First-principles data

[PET-OMAD-S (machine-learned potential)] InGaSb2 in P3m1, (11-20) surface, 4.5 Å film: surface energy σ = 0.38 J/m^2
[MACE-MPA-0 (machine-learned potential)] Sc₂In₂AlN₅(100) surface in C2/m, 13.7 Å film: surface energy σ = 1.78 J/m^2
[DFT (LDA)] NbTi in Cmmm, (100) surface, 4.8 Å film (remark: doubtful: it includes the strain energy of another functional's geometry): surface energy σ = 2.34 J/m^2
[PET-OMat-S (machine-learned potential)] CaPd₂Ge₂(100) surface in I4/mmm, 6.5 Å film: surface energy σ = 0.86 J/m^2